Computed values

| compound | symmetry | functional | bulk modulus [GPa] |
|---|---|---|---|
| tetragonal intermetallic MnFe2Co3 | P4/mmm | r2SCAN | 206 |
| monoclinic Zn2BPN4 | Pc | r2SCAN | 243 |
| rhombohedral intermetallic RePt3 | R-3m | r2SCAN | 298 |
| Sr9Y2Bi2Se9 | C2/m | r2SCAN | 45 |